{"compound": "BGa₂P₃", "space_group": "Cmc2₁", "method": "LDA", "remark": "doubtful: it includes the strain energy of another functional's geometry", "alloy formation enthalpy from the P63mc parent compounds GaP and BP [meV per atom]": 80.78}